Calculated properties

Compound  Symmetry  Case  Functional  Result
ZnCN₂  I4̄2d  (310) surface plane, Zn-terminated, with N beneath  DFT-r2SCAN  energy of filled surface states above the top of the valence band 0.88 eV; lowest empty surface level below the bottom of the conduction band 0.43 eV; half the trace of the surface stress tensor (tensile positive) -0.7 N/m
Cu₄SnP₁₀  R3m  (112̄0) surface plane, terminated by half a layer of Cu₂P₆, with Cu₂SnP₄ beneath  DFT-r2SCAN  energy of filled surface states above the top of the valence band 0.24 eV; lowest empty surface level below the bottom of the conduction band 0.18 eV; half the trace of the surface stress tensor (tensile positive) 0.2 N/m
Cs₂Na₃TlO₄  P2₁/c  (011) surface plane, O-terminated, with Na beneath  DFT-r2SCAN  energy of filled surface states above the top of the valence band 0.29 eV; half the trace of the surface stress tensor (tensile positive) 0.1 N/m
calcite-type FeBO₃  -  (011̄2) surface plane, terminated by half a layer of BO, with O beneath  r2SCAN+U  energy of filled surface states above the top of the valence band 0.36 eV; lowest empty surface level below the bottom of the conduction band 0.22 eV; half the trace of the surface stress tensor (tensile positive) 1.5 N/m
MnGa2O4  Fd-3m  (110) surface, ending in half a plane of Ga over O  r2SCAN+U  energy of filled surface states above the top of the valence band 1.09 eV; lowest empty surface level below the bottom of the conduction band 0.54 eV; half the trace of the surface stress tensor (tensile positive) 2.2 N/m
Sc₆WO₁₂  R3̄  (101̄1) surface plane, terminated by 2 O, with Sc beneath  DFT-r2SCAN  energy of filled surface states above the top of the valence band 0.64 eV; half the trace of the surface stress tensor (tensile positive) -2.1 N/m
La₅MnOs₃O₁₆  P1̄  (112) surface plane, terminated by half a layer of O, with O beneath  r2SCAN+U  energy of filled surface states above the top of the valence band 0.12 eV; half the trace of the surface stress tensor (tensile positive) 0.9 N/m
AgInP₂O₇  P2₁/c  (001) surface plane, terminated by half a layer of O, with half a layer of O, P, P, O, O, half a layer of O, half a layer of O, O, Ag, 2 In, Ag, O, 2 O, 2 O, O, O, P, P, P, P, O, O, 2 O, 2 O and O beneath  DFT-r2SCAN  energy of filled surface states above the top of the valence band 1.11 eV; half the trace of the surface stress tensor (tensile positive) 0.1 N/m
Mg2Co3O8  P-1  (011) surface, ending in O over O and MgCo  r2SCAN+U  energy of filled surface states above the top of the valence band 0.29 eV; half the trace of the surface stress tensor (tensile positive) 1.2 N/m
calcite-type GaBO₃  R3̄c  (011̄2) surface plane, terminated by half a layer of BO, with O beneath  DFT-r2SCAN  energy of filled surface states above the top of the valence band 0.89 eV; lowest empty surface level below the bottom of the conduction band 0.37 eV; half the trace of the surface stress tensor (tensile positive) 1.7 N/m
BaCa₂P₂  P3̄m1  (101̄0) surface plane, terminated by half a layer of Ba, with CaP beneath  r2SCAN+rVV10  energy of filled surface states above the top of the valence band 0.23 eV; half the trace of the surface stress tensor (tensile positive) -0.1 N/m
Y₃SbO₇  Cmcm  (011) surface plane, O-terminated, with 2 O beneath  DFT-r2SCAN  energy of filled surface states above the top of the valence band 0.19 eV; lowest empty surface level below the bottom of the conduction band 0.76 eV; half the trace of the surface stress tensor (tensile positive) 2.4 N/m